First-principles data

| Formula | System | Functional | ⟨r(Co–O_phosphoryl)⟩ [Å] | Mean bond length ⟨Co–O_w⟩ [Å] | Number of solute–H···OH₂ hydrogen bonds to the outer waters | Number of H-bonds accepted by the solute from the outer waters |
|---|---|---|---|---|---|---|
| aqueous-phase [Co(H2PO4)2(H2O)4]+ | octahedral, singlet, ligand bound by 2 phosphoryl O, protonated at phosphoryl O ×4; ligand, in any protonation state: phosphate | B3LYP-D4/C-PCM with 12 explicit outer waters | 1.889 | 1.930 | 8 | 4 |